Calculated properties

crystal & space group & method & atomic volume [A^3/atom] \\
\hline
CsTmO$_{2}$ & No. 166 & PBEsol & 17.5 \\